crystal	case	theory	mean Born effective charge of Al (perpendicular to c) [e]	mean Born effective charge of Al (along c) [e]	mean Born effective charge of Sc (perpendicular to c) [e]	mean Born effective charge of Sc (along c) [e]	mean Born effective charge of Ti (perpendicular to c) [e]	mean Born effective charge of Ti (along c) [e]
Al0.67Sc0.33N (wurtzite), Ca content 8.33% and Ti content 8.33% of cation sites	0 GPa, Al24Sc16Ti4Ca4N48 quasirandom supercell, single configuration	r²SCAN+rVV10	2.72	2.77	3.03	3.34	3.52	3.96